DFT results

- monoclinic As4S4N2H6 (C2): r2SCAN+D4 net moment 0.00 μB per atom
- Ca2BiO2(AsO4) (Cmcm): r2SCAN net moment 0.00 μB per atom
- BaS3 (P-421m): PBE net moment 0.00 μB per atom
- cubic MoMn2O4 (Fd-3m): r2SCAN net moment 1.14 μB per atom